Simulation summary

[DFT (LDA)] Ag6GeSO8 (space group I4_1/amd), Cd dopant on an Ag site (4-fold site), 1 of 12 replaced (remark: doubtful: it includes the strain energy of another functional's geometry): substitutional energy = -1.20 eV